Computed values

With revPBE, we obtain for the (100) surface plane of Sn2La in Cmmm (6.8 Å film) a workfunction of 3.28 eV. Calculations on the (100) surface plane of C11b AlCr2 (5.8 Å film) with PBEsol (remark: doubtful) yield a workfunction of 4.06 eV.